First-principles data

Crystal & System & Theory & Remark & Result \\
\hline
the reaction CH2* + O* → CH* + OH* on Cu(111) & - & harmonic transition-state theory on r2SCAN+rVV10//rev-vdW-DF2 & the same calculation in rev-vdW-DF2 missed its lab check on barriers & log10 of the forward rate constant in s⁻¹ (200 °C, per site at unit coverages) 2.2; log10 of the forward rate constant in s⁻¹ (300 °C, per site at unit coverages) 4.0; log10 of the forward rate constant in s⁻¹ (400 °C, per site at unit coverages) 5.3; log10 of the backward rate constant in s⁻¹ (300 °C, per site at unit coverages) 3.1 \\
the reaction HCl* → Cl* + H* on Mo(110) precovered with 5.3 Cl per nm² & 1.12 nm² cell & harmonic transition-state theory on r2SCAN+rVV10//rev-vdW-DF2 & the same calculation in rev-vdW-DF2 missed its lab check on clean surfaces' barriers; an adsorbed state may be short-lived; the saddle is mainly another motion than the bond's breaking & log10 of the forward rate constant in s⁻¹ (200 °C) 11.8; log10 of the forward rate constant in s⁻¹ (300 °C) 12.1; log10 of the forward rate constant in s⁻¹ (400 °C) 12.4 \\